Simulation summary

| Formula | Symmetry | System | Theory | Remark | Formation energy per atom relative to the parent bulk crystal at 0 K [eV atom⁻¹] | Energy relative to bulk, normalised to the nominal surface area (T = 0 K) [J/m²] |
|---|---|---|---|---|---|---|
| niobium disilicide | P6₂22 | free-standing [21̄1̄0] NW (diameter 1.08 nm), 30 atoms per repeat, as Nb10Si20 | PBEsol on rescaled r²SCAN geometries | not checked against measurements; partly reconstructed from the ideal cut | 0.839 | 2.50 |